{"compound": "SnGe7Si4", "space_group": "P1", "system": "-0.8% biaxial strain in the (001) plane", "method": "HISS+SOC", "volume [Å^3/atom]": 22}